Calculated properties

compound & symmetry & functional & D_calc [g/cc] & energy relative to competing phases [meV per atom] & cohesion energy [eV per atom] & DOS at EF [per eV per atom] \\
\hline
Co3Sn4 & C2/m & r2SCAN meta-GGA & 8.62 & 70 & 3.82 & 0.49 \\